Computed values

BaCaAu2Ag2 in P-3m1 / HSE06 / bulk modulus B<sub>0</sub>: 46 GPa
Fe-Ir compound FeIr<sub>4</sub> in R-3m / r²SCAN / cell volume per atom: 13.9 Å³ per atom
ScTlSnBr6 in P312 / SevenNet-l3i5 (machine-learned potential) / G<sub>VRH</sub>: 3.15 GPa / E<sub>VRH</sub>: 8.63 GPa / elastic modulus C<sub>11</sub>: 21.52 GPa / elastic modulus C<sub>12</sub>: 16.12 GPa / elastic modulus C<sub>13</sub>: 8.41 GPa / elastic modulus C<sub>33</sub>: 9.19 GPa
MgSr<sub>4</sub>AsP<sub>7</sub> in Cm / GGA-PBEsol / polycrystalline shear wave velocity: 3.004 km/s / Debye characteristic temperature from elastic data: 342.4 K
Hf-Pd-Ag-Ga compound HfPdAgGa in F-43m / GGA-PBEsol / density of electronic states g(E) within roughly 0.2 eV on either side of the Fermi level: 0.362 states/eV per atom / mean Fermi speed: 5.514 10⁵ m/s / elastic modulus C<sub>11</sub>: 148.9 GPa / elastic modulus C<sub>12</sub>: 154.4 GPa / elastic modulus C<sub>44</sub>: 52.14 GPa / direction-averaged Drude plasma frequency: 4.283 eV
ScGa2AlN4 in Pmm2 / r2SCAN+D3(BJ) / heat of formation: -1.18 eV atom⁻¹
ScZrP2 in C2/m / r²SCAN / cell parameter a: 6.479 angstrom / lattice constant b: 3.738 angstrom / lattice constant c: 6.508 angstrom / density: 4.426 g/cm^3 / mean distance to the closest neighbouring atom: 2.646 angstrom / mean Zr–neighbor distance (6 nearest neighbors): 2.653 angstrom
L12 TiAl3 in Pm-3m, +0.5% biaxial strain in the (001) plane / r²SCAN / softest optical mode frequency at q = 0 (negative if unstable): 266.5 cm-1
ZrAu6Al in P4/mmm / GGA-PBEsol / bulk modulus B<sub>0</sub>: 158 GPa
In<sub>3</sub>Sc<sub>6</sub>PN<sub>2</sub> in C2/m / optB86b-vdW (remark: doubtful: it includes the strain energy of another functional's geometry) / E<sub>mix</sub> (ref. Sc<sub>2</sub>InN and Sc<sub>2</sub>InP, both R-3m): 30.49 meV/atom
CaRuGa2 in P4/mmm / WC / cell volume per atom: 17.5 Å³ per atom
Ti2TaAl3 in Cmmm / HSE06 / Debye characteristic temperature from elastic data: 493.6 K
PdIn6 in P4/mmm / HSE06 / computed E<sub>gap</sub>: 0.00 eV
GdRhH6 in R-3m / r²SCAN (remark: without LO-TO splitting) / top zone-centre optical mode: 2051 cm-1
barium strontium platinum oxide BaSrPtO<sub>3</sub> in C2/m / HSE06 / computed E<sub>gap</sub>: 2.12 eV
CsCl-type PdLi in Pm-3m / LDA (remark: without LO-TO splitting) / top zone-centre optical mode: 410 cm-1
Zn<sub>4</sub>SeTe<sub>3</sub> in Cmmm / r2SCAN+SOC / computed E<sub>gap</sub>: 0.00 eV
La-Sr-Mg compound LaSrMg<sub>4</sub> in F-43m / LDA / heat of formation: -0.09 eV atom⁻¹
rubidium aluminum silicide RbAlSi in P6<sub>3</sub>/mmc / revPBE0 / computed E<sub>gap</sub>: 1.55 eV
AuLi<sub>4</sub>I<sub>2</sub>Cl in P2/m / r2SCAN+D3(BJ)-ATM+SOC / conduction-band effective mass: 0.28 m₀
SiSbH in R3m / r2SCANh / computed minimum vertical band gap: 2.596 eV
Pt<sub>2</sub>Ti<sub>2</sub>GeSi in R3m, (0001) biaxial strain, ε = -3% / optB88-vdW / computed E<sub>gap</sub>: 0.84 eV
AlPSiS in P3m1 / RPA@r2SCAN / heat of formation: -0.69 eV atom⁻¹
Mo-Pt compound MoPt in P4/nmm / PET-OMAD-S (machine-learned potential) / heat of formation: -0.21 eV atom⁻¹
aluminum gallium oxide Al<sub>5</sub>Ga<sub>3</sub>O<sub>12</sub> in P1 / r²SCAN / one-third of the trace of the high-frequency dielectric tensor: 3.566 / isotropically averaged refractive index n(λ → ∞): 1.888
NiSiP2 in C2 / r²SCAN / cell volume per atom: 16.7 Å³ per atom
alpha-Li<sub>2</sub>O / r2SCAN+D3(BJ) / total (electronic + ionic) dielectric constant: 6.6 [measured: static permittivity = 6 (at 7-15 GHz, before irradiation, microwave cavity perturbation)]
Mo-V compound MoV<sub>4</sub> in P-1 / HSE12s / cell volume per atom: 13.5 Å³ per atom
Ta<sub>2</sub>Zr<sub>2</sub>SiGe in Imma, (001) biaxial strain, ε = -1% / r2SCAN+SOC / density of electronic states g(E) within roughly 0.4 eV on either side of the Fermi level: 0.373 states/eV per atom / strain energy per atom: 4.304 meV/atom / mean in-plane stress (negative in compression): -3.840 GPa
La-Cu-In compound La<sub>4</sub>CuIn<sub>3</sub> in Pmm2, -1% [010] uniaxial strain / HSE06 / computed E<sub>gap</sub>: 0.00 eV
zirconium titanium nickel silicide ZrTi<sub>2</sub>Ni<sub>3</sub>Si<sub>3</sub> in P3m1, (0001) biaxial strain, ε = -1.5% / r²SCAN (remark: doubtful) / total (electronic + ionic) dielectric constant: 25.0
Pb2CdSe2Te in P3m1 / LDA / G<sub>VRH</sub>: 24.84 GPa / E<sub>VRH</sub>: 65.45 GPa / elastic modulus C<sub>11</sub>: 93.61 GPa / elastic modulus C<sub>12</sub>: 41.67 GPa / elastic modulus C<sub>13</sub>: 47.02 GPa / elastic modulus C<sub>33</sub>: 79.89 GPa